Task: estimate the PBEsol result for RbAgTe in P4/nmm.
Answer: mean electron mass 0.13 electron masses

Q: What does optB86b-vdW+U give for MnPd2O6 in P-31m, trigonal?
A: The mean electron mass is 1.16 electron masses.

Q: What does MVS give for K5AuO2Se in P4/mmm, tetragonal?
A: The mean electron mass is 0.93 electron masses.

Q: What does r2SCAN+D3(BJ) give for BaAlInO4 in P63, hexagonal?
A: The mean electron mass is 0.43 electron masses.

Q: What does r2SCAN give for Na2AgAsS4 in I-4, tetragonal?
A: The mean electron mass is 1.19 electron masses.

Q: What does r2SCAN+SOC give for Sn4S7Te in R3m, rhombohedral?
A: The mean electron mass is 0.40 electron masses.

Task: estimate the r2SCAN result for Ra2LaBiO6 in R-3, rhombohedral.
Answer: mean electron mass 0.48 electron masses

Task: estimate the LDA result for Ba3Zn3AsP2H3 in R3, rhombohedral.
Answer: mean electron mass 0.20 electron masses

Task: estimate the HSE06 result for half-Heusler ZrNiGe in F-43m.
Answer: mean electron mass 0.49 electron masses

Q: What does r2SCAN give for ScGeNO2 in Imma, orthorhombic?
A: The mean electron mass is 0.91 electron masses.

Q: What does r2SCAN+D3(BJ) give for AsOBr in P4/nmm?
A: The mean electron mass is 0.26 electron masses.

Task: estimate the r2SCAN result for Sr6Al4As5P3 in P1, triclinic.
Answer: mean electron mass 0.69 electron masses

Task: estimate the r2SCAN result for Rb2TeO4 (rubidium tellurate) in I4/mmm, tetragonal.
Answer: mean electron mass 0.69 electron masses

Task: estimate the LDA (VWN) result for RbNaIn2Br4 in P2/m, monoclinic.
Answer: mean electron mass 0.38 electron masses

Task: estimate the HSE06 result for TiSiO4 in P63mc.
Answer: mean electron mass 2.69 electron masses

Q: What does PBEsol give for NaLi2LaP2 in P-3m1, trigonal?
A: The mean electron mass is 0.41 electron masses.